DFT results

compound; system; functional; remark; result
threefold-coordinated Si with two O and one Si neighbours and an unpaired dangling bond, near the SiO2/Si(110) interface; 1.4 Å into the amorphous SiO2 from interface 1, total charge 0, reaction: Si-H + HCl → Si-Cl + H2; HISS; "one path at one site in one model; not checked against measurements"; forward reaction barrier 1.47 eV
a regular Si-O bond near the interface of HfO2/nitrided SiO2 on Si(001); 1.4 Å into the amorphous SiO2 from interface 2, the first interface of SiO2 with HfO2, total charge 0, reaction: Si-O + H2O → Si-OH + H-O; HSE06; "one path at one site in one model; the reactants have a lower arrangement; not checked against measurements"; "forward reaction barrier 1.04 eV; energy change of the reaction (products minus reactants) 0.62 eV"
Ga dangling bond (back-bonds to two As and one O) near Al2O3 on In0.5Ga0.5As(001) with a cation-terminated surface; 0.5 Å into the In0.5Ga0.5As from interface 1, the upper cation-terminated (001) face of In0.5Ga0.5As against Al2O3, total charge 0, reaction: Ga-H + HF → Ga-F + H2; HISS; "one path at one site in one model; not checked against measurements"; "forward reaction barrier 0.47 eV; backward barrier 0.99 eV; energy change of the reaction (products minus reactants) -0.52 eV"